First-principles data

* a-SiO2 (normal density, bond-switching model), one Kr atom, guest in the most stable position of one cell, its centre 3.25 Å from the nearest atom of the empty glass, nearest guest–host pair Kr–O at 3.27 Å: rev-vdW-DF2 on r2SCAN+rVV10 geometries (remark: not checked against measurements; the glass is a bond-switching model) incorporation energy relative to the isolated gas species (negative if bound) -0.30 eV
* porous organosilicate glass (SiCOH) with two methyl groups to three Si (modelled as Si27C18O45H54), one Kr atom, at one cell's lowest site, centred 3.05 Å from the nearest atom of the undisturbed glass, closest contact Kr to H 3.11 Å: PBE0-D3(BJ) on r2SCAN+rVV10 geometries (remark: not checked against measurements; the glass is a bond-switching model) incorporation energy relative to the isolated gas species (negative if bound) -0.23 eV